Simulation summary

- Si2Se (Cmcm): r²SCAN with spin–orbit coupling (remark: The undoped crystal's own electrons and holes change the coefficient by 10 μV/K or more up to 10¹⁹ per cm³ at 300 K, up to 10²⁰ at 600 K and up to 10²⁰ at 900 K, and the second set's often at heavier doping and lower temperature too. Those values, of which some even have their sign reversed, hang on the gap, and on giving electrons and holes the same relaxation time. r2SCAN usually makes a gap too narrow. HSE06 gives these bands a gap of 0.50 eV) relaxation-time-normalized electrical conductivity of the undoped crystal parallel to the c axis at room temperature 0.23 ×10¹⁸ per Ω m s, relaxation-time-normalized electrical conductivity of the undoped crystal parallel to the c axis at 600 K 1.1 ×10¹⁸ per Ω m s, relaxation-time-normalized electrical conductivity of the undoped crystal parallel to the c axis at 900 K 2.1 ×10¹⁸ per Ω m s
- K3Ag3As2 (R-3m): HSE06 with spin–orbit coupling σ/τ at zero doping and T = 900 K 0.00042 ×10¹⁸ per Ω m s